## RbBiSeTe (R3m)
DFT-PBEsol results
remark: doubtful
average high-frequency dielectric constant: 10.57
direction-averaged lattice contribution to the thermal conductivity at 300 K: 1.494 W/(m·K)
in-plane (⊥ c) lattice thermal conductivity at 300 K: 1.633 W/(m·K)
c-axis lattice thermal conductivity at 300 K: 1.216 W/(m·K)
isotopically pure lattice thermal conductivity κ_pure at 300 K, averaged over x, y and z: 1.499 W/(m·K)
polarization-averaged long-wavelength refractive index: 3.251

## SrHOI (P63mc), pressure: 1.5 GPa
DFT (LDA) results
average high-frequency dielectric constant: 3.625
polarization-averaged long-wavelength refractive index: 1.904
Δn (n_e − n_o): -0.015

## Rb2Na2HgAs2 (R-3m)
DFT-PBEsol results
remark: doubtful
average high-frequency dielectric constant: 5.710
polarization-averaged long-wavelength refractive index: 2.390

## CsTlTe (P3m1)
DFT-r2SCAN results
average high-frequency dielectric constant: 6.105
polarization-averaged long-wavelength refractive index: 2.471

## tin monocarbide (SnC) (P42/mnm), ε_[001] = -0.5%, uniaxial
DFT-r2SCAN results
remark: doubtful
average high-frequency dielectric constant: 8.844
polarization-averaged long-wavelength refractive index: 2.974

## RbScO2 (P63/mmc), pressure: 3 GPa
DFT (LDA) results
average high-frequency dielectric constant: 4.136
polarization-averaged long-wavelength refractive index: 2.034
Δn (n_e − n_o): -0.125

## lutetium disilicate (Lu2Si2O7) (C2/m)
DFT-PBEsol results
average high-frequency dielectric constant: 3.327
polarization-averaged long-wavelength refractive index: 1.824
experiment: Lu2Si2O7 (C2/m): refractive index = 1.74 (Ce-doped)

## ScMoN3 (Ama2)
DFT-PBEsol results
remark: doubtful
average high-frequency dielectric constant: 10.17
polarization-averaged long-wavelength refractive index: 3.189

## potassium hexafluorotantalate(V) (KTaF6) (R-3)
DFT (LDA) results
average high-frequency dielectric constant: 1.739
polarization-averaged long-wavelength refractive index: 1.319
Δn (n_e − n_o): 0.000

## Cs2Sn2Br5Cl (Pmc21)
r2SCAN+D3(BJ) results
average high-frequency dielectric constant: 3.719
polarization-averaged long-wavelength refractive index: 1.929

## RbPbSbCl6 (P312)
BLYP results
average high-frequency dielectric constant: 3.183
polarization-averaged long-wavelength refractive index: 1.784
Δn (n_e − n_o): -0.195

## Mg2S3O (P21)
DFT-r2SCAN results
average high-frequency dielectric constant: 5.113
polarization-averaged long-wavelength refractive index: 2.261

## PbCO2Cl (C2/m), +1% biaxial strain parallel to (010)
SOGGA results
average high-frequency dielectric constant: 4.583
polarization-averaged long-wavelength refractive index: 2.141

## Na4GaICl4 (C2/m)
DFT-r2SCAN results
average high-frequency dielectric constant: 3.029
polarization-averaged long-wavelength refractive index: 1.740

## high-temperature tetragonal niobyl phosphate
DFT-PBEsol results
average high-frequency dielectric constant: 4.166
polarization-averaged long-wavelength refractive index: 2.041
Δn (n_e − n_o): -0.036

## lithium iodide (LiI) (P63/mmc)
DFT-PBEsol results
average high-frequency dielectric constant: 3.510
polarization-averaged long-wavelength refractive index: 1.874
Δn (n_e − n_o): 0.129
experiment: LiI (Fm-3m): electronic permittivity = 3.89 (low temperature); LiI (NaCl type, Fm-3m): refractive index = 1.955 (at 589 nm, 291 K)

## Na3AgAu2F6 (C2/m)
DFT-PBEsol results
average high-frequency dielectric constant: 3.829
polarization-averaged long-wavelength refractive index: 1.957

## Ba2YLuO5 (P1)
DFT-PBEsol results
average high-frequency dielectric constant: 4.116
polarization-averaged long-wavelength refractive index: 2.029

## In4AlP5 (R3m)
DFT-PBEsol results
remark: doubtful
average high-frequency dielectric constant: 10.55
direction-averaged lattice contribution to the thermal conductivity at 300 K: 30.00 W/(m·K)
in-plane (⊥ c) lattice thermal conductivity at 300 K: 33.89 W/(m·K)
c-axis lattice thermal conductivity at 300 K: 22.22 W/(m·K)
isotopically pure lattice thermal conductivity κ_pure at 300 K, averaged over x, y and z: 30.13 W/(m·K)
polarization-averaged long-wavelength refractive index: 3.247

## BaCaCdAs2 (Cmc21)
DFT-PBEsol results
remark: doubtful
average high-frequency dielectric constant: 11.39
direction-averaged lattice contribution to the thermal conductivity at 300 K: 1.906 W/(m·K)
isotopically pure lattice thermal conductivity κ_pure at 300 K, averaged over x, y and z: 1.915 W/(m·K)
polarization-averaged long-wavelength refractive index: 3.374

## Ba2SnPb3O6 (P1)
DFT-PBEsol results
average high-frequency dielectric constant: 5.871
polarization-averaged long-wavelength refractive index: 2.423

## MgZn5Se6 (P3m1)
r2SCAN+D3(BJ) results
average high-frequency dielectric constant: 5.924
polarization-averaged long-wavelength refractive index: 2.434
Δn (n_e − n_o): -0.007

## KSnF3 (P21/m)
DFT-r2SCAN results
average high-frequency dielectric constant: 2.581
polarization-averaged long-wavelength refractive index: 1.606

## Na3PSe3S (R3m)
DFT-PBEsol results
remark: doubtful
average high-frequency dielectric constant: 5.153
polarization-averaged long-wavelength refractive index: 2.270